| compound | system | theory | remark | transition-state energy relative to the adsorbed products [eV] |
|---|---|---|---|---|
| Si(110), with one H on each top Si atom | etch step (*Si)Si(OH)3 + H2O2(g) → *Si(OH) + Si(OH)4(g) (H2O2 breaking the last Si-Si back bond; once the site has reacted with 2 H2O), 1.25 nm² cell | HSE06-D3(BJ)//r2SCAN+rVV10 with a CCSD(T) cluster correction | r2SCAN+rVV10 missed its lab check on barriers; a lower path may exist; may include the relief of strain in an etched pit | 8.09 |
| α-cristobalite SiO2(101) at a hydroxyl coverage of 4.9 nm⁻² (one OH per silanol Si) | reaction O-H* + BCl3 + pyridine → O-BCl2* + pyridine·HCl (first ligand exchange), 1.63 nm² surface cell | HSE06-D3(BJ)//r2SCAN+rVV10 | r2SCAN+rVV10 missed its lab check on barriers; a higher saddle may lie on the way; the saddle covers only a later part of the step; the saddle covers only part of the step | 0.03 |